DFT results

Within r2SCAN meta-GGA, an additional Br atom in a-WN (in the deepest energy well of each simulation box, averaged over boxes) (remark: a most stable site has a host atom moved to another place, and a lower one may have been missed; a learned potential made the glass) is found to have a distance from Br to the nearest host atom of 2.57 Å and a coordination number of Br of 8.7.